{"formula": "amorphous HfO2 (6.7 F nm⁻²)", "case": "reaction Hf(Me2amd)2* + 2 F* → Hf vacancy + HfF2(Me2amd)2(g) (Me2amd = N,N'-dimethylacetamidinate) at a top Hf atom (originally bonded to 5 F and 1 O), 1.19 nm² cell", "xc": "RPBE//r²SCAN+rVV10", "remark": "not checked against measurements; a state may be metastable; crowded by its periodic images; one patch of a glass that a learned potential made; the surface is metastable, as it has a lower form", "etch product desorption energy [eV]": 0.76}
{"formula": "amorphous Al2O3 (7.2 F nm⁻²)", "case": "reaction Al(C2H5)2* + F* → Al vacancy + AlF(C2H5)2(g) at a top Al atom (originally bonded to 2 O and 2 F), 1.11 nm² cell", "xc": "RPBE//r²SCAN+rVV10", "remark": "not checked against measurements; a state may be metastable; one patch of a glass that a learned potential made; the surface is metastable, as it has a lower form", "etch product desorption energy [eV]": 1.18}
{"formula": "α-AlF3(01-12) with one added AlF3 unit", "case": "reaction Al(SCH3)3* → Al(SCH3)3(g) at the added Al atom (originally bonded to 5 F), 1.92 nm² cell", "xc": "ωB97M-V//r²SCAN+rVV10", "remark": "not checked against measurements", "etch product desorption energy [eV]": 3.65}